- GaN [#186], brittle cleavage on a (10-10) plane containing an interstitial oxygen layer, wurtzite phase, O areal density 1.51 nm⁻², i.e. 1 per 4 in-plane primitive cells, no net charge, cleavage between atomic layers separated by 1.84 Å, mixed Ga/N termination on each side: HSE06 on r²SCAN geometries (remark: not checked against measurements) change in relaxed work of separation per O atom (bulk-to-surface segregation energy, negative if embrittling) -2.19 eV, relative change in relaxed W_sep vs. the pure crystal -14.8 %, relaxed W_sep (total for the two surfaces) 3.05 J m-2